At the DFT-PBEsol level, HfZr3O (R-3m) shows a DOS within ~0.4 eV of E_F of 0.821 states/eV per atom. According to DFT-PBEsol, a substitutional Cr impurity at the Fe site in rhombohedral FeCo3Ni (No. 160) (substituted fraction x = 1/7) (remark: doubtful) has a DOS within ~0.4 eV of E_F of 1.207 states/eV per atom, a spin polarisation near the Fermi level of -42.30 %, a total magnetization of the cell of 47.77 μB and a maximum atom-resolved spin moment of 2.184 μB. According to DFT-HSE06, a substitutional Pb impurity at the In site in trigonal BaMgAg2In2 (No. 164) (doped with 25% lead) has a DOS within ~0.4 eV of E_F of 0.402 states/eV per atom. According to DFT-PBEsol, a substitutional As impurity at the Se site (site 5 of 8) in trigonal Pt5Se8Te2 (No. 156) (substituted fraction x = 1/24) has a DOS within ~0.4 eV of E_F of 0.306 states/eV per atom. At the r2SCAN+SOC level, a substitutional B impurity at the N site (site 1 of 2) in rhombohedral Ti2NbMo3N6 (No. 146) (substituted fraction x = 1/24) shows a DOS within ~0.4 eV of E_F of 0.329 states/eV per atom. At the DFT-PBEsol level, hexagonal Ru5Pt (No. 189) shows a DOS within ~0.4 eV of E_F of 0.920 states/eV per atom. At the r2SCAN+D3(BJ)-ATM level, Zr substituting for W (site 2 of 2) in W2TiMoSe8 (Cm) (1 in 4) (remark: doubtful: the cell may not be fully relaxed) shows a DOS within ~0.4 eV of E_F of 0.525 states/eV per atom. According to r2SCAN+rVV10, triclinic Cr3W3Os2S8 (No. 1) has a DOS within ~0.4 eV of E_F of 0.428 states/eV per atom. According to DFT-PBEsol, monoclinic Hf2Zr2C2SO (No. 10) has a DOS within ~0.4 eV of E_F of 0.283 states/eV per atom and a ΔH_mix relative to Zr4C2SO (R-3m) and Hf4C2SO (R-3m) of 1.126 meV per atom. According to DFT-PBEsol, a neutral Nb-on-K antisite (site 2 of 2) in trigonal K3TiNb2O9 (No. 164) (30-atom supercell) has a DOS within ~0.4 eV of E_F of 0.113 states/eV per atom. According to PBEsol+D3(BJ), L10 AuCu (P4/mmm) has a DOS within ~0.4 eV of E_F of 0.304 states/eV per atom. At the DFT-r2SCAN level, Sr2PtCd3Ga4 (P-4m2) shows a DOS within ~0.4 eV of E_F of 0.398 states/eV per atom. At the AM05 level, a substitutional Sc impurity at the Ca site (17-fold site) in tetragonal CaSi3 (No. 139) (substituted fraction x = 1/16) shows a DOS within ~0.4 eV of E_F of 0.348 states/eV per atom. According to MS-B86bl, a substitutional Ni impurity at the Au site in tetragonal HfAuAg (No. 129) (substituted fraction x = 1/8) has a DOS within ~0.4 eV of E_F of 0.424 states/eV per atom. At the r2SCAN+rVV10 level, a substitutional Zn impurity at the Ga site (site 1 of 2) in tetragonal MnRu4FeGa2 (No. 123) (substituted fraction x = 1/8) shows a DOS within ~0.4 eV of E_F of 0.604 states/eV per atom, a total magnetization of the cell of 20.79 μB and a maximum atom-resolved spin moment of 3.015 μB. According to HSE06+D3(BJ), a neutral S-on-Se antisite (site 3 of 3) in hexagonal Nb2SSe3 (No. 187) (36-atom supercell) has a DOS within ~0.4 eV of E_F of 0.616 states/eV per atom. According to vdW-DF2, As substituting for Si (next to 4 Mo, 1 Si and 4 Ti) in Ti2Mo3Si4 (P21/c) (1 in 16) has a DOS within ~0.4 eV of E_F of 0.749 states/eV per atom. At the DFT-PBEsol level, a neutral N vacancy (site 1 of 2) in In8N3As5 (I-4m2) (32-atom cell) shows a DOS within ~0.4 eV of E_F of 0.345 states/eV per atom. At the DFT-PBEsol level, trigonal ScPd2In2 (No. 164) shows a DOS within ~0.4 eV of E_F of 0.365 states/eV per atom. At the DFT-r2SCAN level, hexagonal CaPt3Al2 (No. 191) shows a DOS within ~0.4 eV of E_F of 0.284 states/eV per atom. At the DFT-HSE06 level, Ga substituting for Cd (next to 1 Se and 5 Te) in Cd2SeTe (P4/nmm) (12.5% Ga) shows a DOS within ~0.4 eV of E_F of 0.104 states/eV per atom. At the DFT-r2SCAN level, orthorhombic Mn2Fe2Ni2Pd (No. 44) shows a DOS within ~0.4 eV of E_F of 0.636 states/eV per atom, a spin polarisation near the Fermi level of -46.43 % and a maximum atom-resolved spin moment of 3.687 μB. According to DFT-r2SCAN, orthorhombic Fe3Co3Pt2 (No. 69) (remark: doubtful: it relaxed to a cell whose proportions differ from the given one's by over 8%) has a DOS within ~0.4 eV of E_F of 0.668 states/eV per atom, a spin polarisation near the Fermi level of -63.79 %, a polycrystalline shear modulus in the Voigt-Reuss-Hill approximation of 72.00 GPa, an E_VRH of 192.2 GPa, a maximum atom-resolved spin moment of 3.221 μB and a Voigt-Reuss-Hill Poisson ratio ν_VRH of 0.335. At the r2SCAN+SOC level, Zr substituting for Ti (8-fold site) in Ti5Ge3O (P63/mcm) (1 in 20) shows a DOS within ~0.4 eV of E_F of 0.540 states/eV per atom. At the r2SCAN+D3(BJ) level, a substitutional N impurity at the O site (next to 2 Ir) in trigonal Ba3CaIr2O9 (No. 164) (doped with 3.7% nitrogen) shows a DOS within ~0.4 eV of E_F of 0.234 states/eV per atom, a spin polarisation near the Fermi level of -67.76 %, a total magnetization of the cell of 9 μB and a maximum atom-resolved spin moment of 0.967 μB. At the optB88-vdW level, orthorhombic Sc3Ni3LiZn2Al3 (No. 44) shows a DOS within ~0.4 eV of E_F of 0.526 states/eV per atom. According to optB86b-vdW, a substitutional Se impurity at the Te site in tetragonal PdTeI (No. 131) (substituted fraction x = 1/8) (remark: doubtful) has a DOS within ~0.4 eV of E_F of 0.492 states/eV per atom. At the HISS level, tetragonal Sr2Pd4ZnSi3 (No. 115) shows a DOS within ~0.4 eV of E_F of 0.371 states/eV per atom. At the DFT-r2SCAN level, a neutral Rh vacancy in rhombohedral La2Rh3Zn (No. 166) (24-atom supercell) shows a DOS within ~0.4 eV of E_F of 0.469 states/eV per atom. At the DFT-HSE06 level, tetragonal Sc5Pd2Au (No. 140) shows a DOS within ~0.4 eV of E_F of 0.717 states/eV per atom. According to r2SCAN+rVV10, a substitutional Li impurity at the Pd site (site 1 of 3) in orthorhombic Ba4Pd3Cu (No. 25) (substituted fraction x = 1/12) has a DOS within ~0.4 eV of E_F of 0.504 states/eV per atom. At the SG4 level, a substitutional As impurity at the S site in tetragonal Ag2CuSnS4 (No. 82) (doped with 6.25% arsenic) shows a DOS within ~0.4 eV of E_F of 0.524 states/eV per atom.